First-principles data

When a surface F atom (bonded to Ga of the adsorbate; 1.1 Å below the adsorbate-free surface's top heavy atom) beside reacted GaEt3 (split into C4H10FGa (with F from the slab, with no bond to the surface) and C2H5 (on Si)) on Si(100)-(2×1), with one F on each dimer atom (coverage 0.85 per nm²) is calculated with PBEsol ΔSCF on r²SCAN+rVV10 geometries (remark: its lab check passed, but had no case like this; other products may be lower), the F 1s core-electron binding energy (CEBE) from the adsorbate-free substrate's vacuum level on a scale anchored to one measured line is 689.91 eV. When an F atom (in CHF2; bonded to C; one of 2 alike) of reacted CF2 (turned into CHF2 (with H from the slab, on C)) on amorphous SiO2 surface at a coverage of 4.1 Si-CH3 groups per nm² (at a coverage of 0.69/nm²) is calculated with PBEsol ΔSCF on r²SCAN+rVV10 geometries (remark: its lab check passed, but had no case like this; one small patch, and a learned potential made the glass; other products may be lower), the F 1s core-electron binding energy (CEBE) from the adsorbate-free substrate's vacuum level on a scale anchored to one measured line is 691.86 eV. We ran r²SCAN ΔSCF on r²SCAN+rVV10 geometries on an F atom (bonded to Mo; F-Mo 1.84 Å; one of 2 alike) of intact adsorbed MoF6 on Mo(110), with half a layer of O in threefold hollows (2×1) (coverage 0.89 per nm²) (remark: its lab check passed, but had no case like this; partly dissociated, with a bond stretched by over 18%; at best metastable, as a reacted form is lower; a bond of the surface opens) and found that its F 1s core-level binding energy relative to E_F (calibrated against one experimental peak) is 683.58 eV. When an F atom (in ClF; bonded to Cl) of reacted ClF3 (split into ClFO (with O from the slab, with no bond to the surface) and 2 × F (on Al)) on a-Al2O3 (7.2 OH/nm²) (at a coverage of 0.90/nm²) is calculated with HSE06 ΔSCF on r²SCAN+rVV10 geometries (remark: its lab check passed, but had no case like this; one small patch, and a learned potential made the glass; the surface is metastable, as it has a lower form; other products may be lower; less sure, as electrons probably drifted into a level that the hole pulls down), the F 1s core-electron binding energy (CEBE) from the adsorbate-free substrate's vacuum level on a scale anchored to one measured line is 690.85 eV. We ran r²SCAN ΔSCF on r²SCAN+rVV10 geometries on an F atom (in C2F3O2; bonded to C; one of 3 alike) of reacted CF3COOH (split into C2F3O2 (on Hf) and H (on O)) on a-HfO2 (6.7 OH/nm²) (at a coverage of 0.84/nm²) (remark: its lab check passed, but had no case like this; one small patch, and a learned potential made the glass; other products may be lower) and found that its F 1s core-electron binding energy (CEBE) from the adsorbate-free substrate's vacuum level on a scale anchored to one measured line is 693.17 eV. When an F atom (bonded to W; F-W 1.88 Å) of intact adsorbed WF6 on bare Ru(0001) (coverage 0.99 per nm²) is calculated with PBEsol ΔSCF on r²SCAN+rVV10 geometries (remark: its lab check passed, but had no case like this), the F 1s core-level binding energy relative to E_F (calibrated against one experimental peak) is 683.46 eV.